First-principles data

cubic GaAs, Ga-on-As antisite defect neighboring a Ga-on-As antisite defect, charge +1, spin 1/2, about Cs symmetry, nucleus: As with 4 Ga at 2.45 to 2.47 Å, 3.39 Å from the atom with the most spin, mean of 2 alike by PBEsol on HSE06 geometries (remark: the ground state is unsure; the isotropic part lacks core polarization; in a test radical the isotropic part was over 25% off the all-electron value) -> isotropic ⁷⁵As hyperfine coupling a 48.5 MHz, axial ⁷⁵As hyperfine coupling b (A∥ = a + 2b) 18.8 MHz